According to r²SCAN, orthorhombic TiNiSi (space group Pnma) has a bulk elastic modulus of 187 GPa. At the HSE06+D3 level, In4AsP3 (space group I-42m) shows a net magnetic moment μ of 0.00 Bohr magnetons per atom. According to r²SCAN, the (111) facet of orthorhombic bismuth antimonate (space group Pnna, #52) has a surface energy per unit area of 1.00 J/m^2. At the HSE06 level, CuMg2GaW4O16 (space group P2/c) shows a net magnetic moment μ of 0.00 Bohr magnetons per atom.